Calculations on an O atom (bonded to 2 In and 1 Ga; 3.27 Å from the defect) at interstitial H (charge +1; as a hydroxyl; nearest metals Zn at 2.6 Å, Zn at 2.6 Å, Zn at 2.7 Å, In at 2.9 Å and Ga at 3.1 Å) in amorphous InGaZnO4 (cooled at 270 K/ps) with r2SCAN meta-GGA (remark: not checked against measurements; a learned potential made the glass; without the cell's charged background, about 0.2 eV higher per unit of positive charge; with the core hole its sign may differ) yield an initial-state O 1s binding energy relative to the average for oxygen in the defect-free film of -0.09 eV and a change in the atom's initial-state O 1s binding energy on introducing the defect of 0.05 eV.